First-principles data

H2B4O7 (P21); GW (G0W0@r2SCAN); theoretical band gap E_g 10.68 eV